First-principles data

monoclinic MnFeAs$_{2}$ in C2/m, no. 12, double counting: fixed, bands: r2scan, kelvin: 600, wavelength: 5000 | r2SCAN+DMFT at 600 K with no U on the anions and a fixed double counting | theoretical paramagnetic-state gap in the dynamical mean-field theory calculation of optical properties: 0.0 eV | R(5000 nm) from DMFT: 84 % | α$_{DMFT}$(λ = 5000 nm): 27.4 per μm | ∫σ$_{DMFT}$(ω)dω/∫σ$_{band}$(ω)dω for ħω below 0.5 eV: 74 % | α$_{sol}$ (flat surface, DMFT): 44 % | T$_{vis}$ of a 10 nm metal film from DMFT: 24 %